Crystal	Space group	Functional	Result
K₃Na₂TlF₆	C2/m	DFT (r2SCAN)	mean Bader basin volume (K) 18.7 Å³; mean Bader basin volume (Na) 9.0 Å³; mean Bader basin volume (Tl) 26.5 Å³; mean Bader basin volume (F) 17.5 Å³
W3CrB2	Fmm2	DFT (r2SCAN)	mean Bader basin volume (W) 14.1 Å³; mean Bader basin volume (Cr) 9.6 Å³; mean Bader basin volume (B) 9.2 Å³
BaZnH₄	I4₁/amd	DFT (r2SCAN)	mean Bader basin volume (Ba) 26.6 Å³; mean Bader basin volume (Zn) 16.6 Å³; mean Bader basin volume (H) 10.1 Å³
Y₆SnAs₂Te₃	C2/m	r²SCAN+rVV10	mean Bader basin volume (Y) 16.6 Å³; mean Bader basin volume (Sn) 40.3 Å³; mean Bader basin volume (As) 34.9 Å³; mean Bader basin volume (Te) 40.8 Å³
K₂LiVO₄	C2/m	DFT (r2SCAN)	mean Bader basin volume (K) 19.3 Å³; mean Bader basin volume (Li) 3.1 Å³; mean Bader basin volume (V) 7.5 Å³; mean Bader basin volume (O) 17.8 Å³
CsCu4S3	P4/mmm	DFT (r2SCAN)	mean Bader basin volume (Cs) 33.1 Å³; mean Bader basin volume (Cu) 12.6 Å³; mean Bader basin volume (S) 22.5 Å³
YPd₆Cu	P4/mmm	DFT (r2SCAN)	mean Bader basin volume (Y) 12.9 Å³; mean Bader basin volume (Pd) 16.9 Å³; mean Bader basin volume (Cu) 11.6 Å³
C₅H₅ClN₂	P2₁/c	r²SCAN+rVV10	mean Bader basin volume (C) 9.2 Å³; mean Bader basin volume (H) 4.7 Å³; mean Bader basin volume (N) 16.1 Å³; mean Bader basin volume (Cl) 27.6 Å³
Sc2Mo3Si4	Pnma	DFT (r2SCAN)	mean Bader basin volume (Sc) 10.7 Å³; mean Bader basin volume (Mo) 16.4 Å³; mean Bader basin volume (Si) 17.4 Å³
La₂AgZn₁₆	R3m	DFT (r2SCAN)	mean Bader basin volume (La) 22.3 Å³; mean Bader basin volume (Ag) 18.6 Å³; mean Bader basin volume (Zn) 15.6 Å³
K2CuAuI6	I4/mmm	r²SCAN+rVV10	mean Bader basin volume (K) 26.6 Å³; mean Bader basin volume (Cu) 14.3 Å³; mean Bader basin volume (Au) 22.1 Å³; mean Bader basin volume (I) 47.6 Å³
BaTa₅O₈	P4/m	DFT (r2SCAN)	mean Bader basin volume (Ba) 22.1 Å³; mean Bader basin volume (Ta) 11.9 Å³; mean Bader basin volume (O) 12.3 Å³
PtAlRhO₆	P3̄1c	DFT (r2SCAN)	mean Bader basin volume (Pt) 11.8 Å³; mean Bader basin volume (Al) 3.1 Å³; mean Bader basin volume (Rh) 10.7 Å³; mean Bader basin volume (O) 10.5 Å³
FrAmPo₂	R3̄m	r²SCAN+rVV10	mean Bader basin volume (Fr) 46.7 Å³; mean Bader basin volume (Am) 24.8 Å³; mean Bader basin volume (Po) 53.4 Å³
Ca2FeO3Br	P4/nmm	r²SCAN+U+rVV10	mean Bader basin volume (Ca) 12.3 Å³; mean Bader basin volume (Fe) 7.7 Å³; mean Bader basin volume (O) 13.8 Å³; mean Bader basin volume (Br) 34.0 Å³
CsMnH₃	P6₃/mmc	DFT (r2SCAN)	mean Bader basin volume (Cs) 39.7 Å³; mean Bader basin volume (Mn) 13.0 Å³; mean Bader basin volume (H) 12.7 Å³
Mn₁₂Fe₁₇	I4̄3m	DFT (r2SCAN)	mean Bader basin volume (Mn) 12.0 Å³; mean Bader basin volume (Fe) 12.6 Å³
Ba₃Ge₂Si	Pnma	DFT (r2SCAN)	mean Bader basin volume (Ba) 32.2 Å³; mean Bader basin volume (Ge) 38.8 Å³; mean Bader basin volume (Si) 27.2 Å³
C32H16GeI2N8	P-1	r²SCAN+rVV10	mean Bader basin volume (Ge) 8.6 Å³; mean Bader basin volume (C) 10.0 Å³; mean Bader basin volume (N) 15.0 Å³; mean Bader basin volume (H) 7.0 Å³; mean Bader basin volume (I) 50.3 Å³
Ag₃Sn₂Si₃P₆	I4̄3m	DFT (r2SCAN)	mean Bader basin volume (Ag) 19.3 Å³; mean Bader basin volume (Sn) 22.2 Å³; mean Bader basin volume (Si) 8.9 Å³; mean Bader basin volume (P) 25.5 Å³
NaCa2PuO6	P21/c	r²SCAN+U	mean Bader basin volume (Na) 7.9 Å³; mean Bader basin volume (Ca) 12.2 Å³; mean Bader basin volume (Pu) 12.8 Å³; mean Bader basin volume (O) 15.2 Å³
CsCdNpI₆	C2	r²SCAN+U	mean Bader basin volume (Cs) 42.1 Å³; mean Bader basin volume (Cd) 19.1 Å³; mean Bader basin volume (Np) 23.8 Å³; mean Bader basin volume (I) 54.0 Å³
V₆CrGa	Amm2	DFT (r2SCAN)	mean Bader basin volume (V) 12.3 Å³; mean Bader basin volume (Cr) 14.4 Å³; mean Bader basin volume (Ga) 16.8 Å³
scheelite-type YVO4	I41/a	DFT (r2SCAN)	mean Bader basin volume (Y) 12.0 Å³; mean Bader basin volume (V) 6.9 Å³; mean Bader basin volume (O) 13.0 Å³
MgFeRhPd	F4̄3m	DFT (r2SCAN)	mean Bader basin volume (Mg) 5.0 Å³; mean Bader basin volume (Fe) 11.6 Å³; mean Bader basin volume (Rh) 20.6 Å³; mean Bader basin volume (Pd) 19.9 Å³
La₃In₇	Cmmm	DFT (r2SCAN)	mean Bader basin volume (La) 24.6 Å³; mean Bader basin volume (In) 29.0 Å³
MgO	P63mc	DFT (r2SCAN)	mean Bader basin volume (Mg) 5.1 Å³; mean Bader basin volume (O) 18.7 Å³
IrF₄	P2₁2₁2₁	DFT (r2SCAN)	mean Bader basin volume (Ir) 12.2 Å³; mean Bader basin volume (F) 12.6 Å³
Sr₂LaAg₂	P4/mbm	DFT (r2SCAN)	mean Bader basin volume (Sr) 23.1 Å³; mean Bader basin volume (La) 40.4 Å³; mean Bader basin volume (Ag) 39.4 Å³
Y₃CrPd₁₂	P4/mmm	DFT (r2SCAN)	mean Bader basin volume (Y) 13.1 Å³; mean Bader basin volume (Cr) 11.2 Å³; mean Bader basin volume (Pd) 17.9 Å³
AuCrO₂	R3̄m	r²SCAN+U	mean Bader basin volume (Au) 19.0 Å³; mean Bader basin volume (Cr) 7.8 Å³; mean Bader basin volume (O) 10.7 Å³
SnO	P2₁2₁2₁	DFT (r2SCAN)	mean Bader basin volume (Sn) 23.5 Å³; mean Bader basin volume (O) 15.8 Å³